| formula | space group | method | remark | enthalpy of mixing ΔH_mix from the P-62m end members PdRuSi and PdPtSi [meV/atom] |
|---|---|---|---|---|
| Pd3Ru2PtSi3 | Amm2 | DFT (PBEsol) | doubtful: the cell and its end members may not have kept one structure | -12.71 |